First-principles data

HgZnS2 (P-4m2, #115), P replacing S (P_{S}), 1 of 16 replaced by vdW-DF3-opt1 (remark: doubtful: it includes the strain energy of another functional's geometry) -> energy of substitution 1.82 eV
Pd5Al3 (Pbam, #55), Pt replacing Pd (Pt_{Pd}) (next to 5 Al and 7 Pd), 1 of 20 replaced by rMS-RPBEl (remark: doubtful: it includes the strain energy of another functional's geometry) -> energy of substitution -0.14 eV
Sc2CoSnO6 (R3, #146), P replacing O (P_{O}) (site 1 of 2), 1 of 24 replaced by PBEsol -> energy of substitution 5.60 eV
chalcopyrite CdGeAs2 (I-42d, #122), Zn replacing Cd (Zn_{Cd}), 1 of 10 replaced by r²SCAN+rVV10 -> energy of substitution -0.21 eV
MgGdAg (P31m), Hf substituting for Gd, 1 in 9 by PBEsol (remark: not the ground state) -> energy of substitution 1.19 eV
KAg2 (P63/mmc), La substituting for K, 1 in 12 by MACE-MPA-0 (machine-learned potential) -> energy of substitution -0.37 eV
Ba2ZnO3 (C2/c, #15), Si replacing O (Si_{O}) (site 1 of 4), 1 of 12 replaced by PBEsol -> energy of substitution 5.68 eV
Nb3In (Pm-3n, #223), Cu replacing Nb (Cu_{Nb}), 1 of 24 replaced by HSE06 -> energy of substitution 0.03 eV
UCdO4 (R-3m), Tl substituting for Cd, 1 in 4 by mBEEF (remark: doubtful: it includes the strain energy of another functional's geometry) -> energy of substitution 1.87 eV
CaRh2GaSi (I4mm, #107), As replacing Si (As_{Si}), 1 of 5 replaced by HSE06 -> energy of substitution 0.04 eV
Sr3Au4Al2 (C2/m, #12), Pt replacing Au (Pt_{Au}) (3-fold site), 1 of 12 replaced by HSE06 -> energy of substitution -0.79 eV
Sc4C3 (I-43d, #220), Sr replacing Sc (Sr_{Sc}), 1 of 16 replaced by PBEsol -> energy of substitution 3.49 eV
In6GaSb7 (C2/m, #12), Hg replacing In (Hg_{In}) (site 1 of 3), 1 of 18 replaced by r²SCAN+D4 -> energy of substitution 0.43 eV
In4P3Sb (Amm2, #38), Te replacing Sb (Te_{Sb}), 1 of 4 replaced by vdW-DF (remark: doubtful: it includes the strain energy of another functional's geometry) -> energy of substitution -0.16 eV
Li2Ta2Se3S (P3m1, #156), As replacing Se (As_{Se}) (site 3 of 3), 1 of 12 replaced by PET-OMAD-S (machine-learned potential) -> energy of substitution 0.92 eV
AlSiCN (P3m1, #156), Sn replacing Si (Sn_{Si}), 1 of 18 replaced by HSE06 -> energy of substitution 3.37 eV
LaAuS2 (Pc, #7), Te replacing S (Te_{S}) (next to 2 Au), 1 of 16 replaced by HSE06 -> energy of substitution 0.78 eV
Ca2N (R-3m), O substituting for N, 1 in 16 by r2SCAN -> energy of substitution -3.71 eV
Ba2Mg4Sn3Sb (P-4m2, #115), Si replacing Sb (Si_{Sb}), 1 of 4 replaced by PET-MAD-S 1.6 (machine-learned potential) -> energy of substitution 1.16 eV
Y6Zn5Sn (C2/m), In substituting for Zn (site 2 of 3), 1 in 10 by PBEsol -> energy of substitution -0.43 eV
Zr3NbC2N2 (R-3m, #166), W replacing Nb (W_{Nb}), 1 of 4 replaced by r²SCAN+SOC (remark: doubtful: it includes the strain energy of another functional's geometry) -> energy of substitution 1.61 eV
ScGe2TaO8 (I-4, #82), W replacing Ta (W_{Ta}), 1 of 4 replaced by SOGGA (remark: doubtful: it includes the strain energy of another functional's geometry) -> energy of substitution 3.82 eV
L12-ordered Au3Cu, Zn replacing Au (Zn_{Au}), 1 of 24 replaced by r2SCAN -> energy of substitution -0.44 eV
Ga2SnBi2 (I4/mmm, #139), Ag replacing Bi (Ag_{Bi}), 1 of 10 replaced by PET-OMat-S (machine-learned potential) -> energy of substitution 0.02 eV